Computed values

| Compound | Space group | Case | Theory | Remark | Result |
|---|---|---|---|---|---|
| Sn2S2SeTe | P3m1 | uniaxial [0001] strain of -1.5%, laterally clamped | revPBE+D3(BJ) | - | density of states within about 0.4 eV of the Fermi level 0.256 states/eV per atom |
| ReVS2Te2 | Pm | - | r²SCAN+rVV10 | - | density of states within about 0.4 eV of the Fermi level 0.453 states/eV per atom |
| MoNbCSi | Pmn2_1 | - | r2SCAN meta-GGA | - | density of states within about 0.4 eV of the Fermi level 0.529 states/eV per atom; energy relative to the P3m1 order with 14% unlike pairs -6.469 meV/atom |
| tantalum niobium phosphide TaNb2P3 | P2/m | - | AM05 | - | density of states within about 0.4 eV of the Fermi level 0.656 states/eV per atom |
| niobium tungsten sulfide Nb3WS8 | Cmmm | under 6 GPa pressure | r2SCAN meta-GGA | - | density of states within about 0.4 eV of the Fermi level 0.534 states/eV per atom |
| thorium dodecaboride | Fm-3m | +2.4% (111) biaxial strain | r²SCAN+rVV10 | - | density of states within about 0.4 eV of the Fermi level 0.128 states/eV per atom |
| Ta5N6 | P63/mcm | - | DFT-LDA | doubtful | density of states within about 0.4 eV of the Fermi level 0.268 states/eV per atom |
| hafnium titanium tungsten silicide Hf2TiWSi8 | C222 | - | GGA-PBE | - | density of states within about 0.4 eV of the Fermi level 0.305 states/eV per atom |